Calculated properties

DFT (r2SCAN) predicts that Ti2CrIr in P4/mmm has a volume of 14.4 Å³ per atom.